A (100)-oriented surface of Cs2PdTe2 in Immm, no. 71 (8.1 Å film) was studied in HISS, where its calculated bandgap equals 0.7 eV.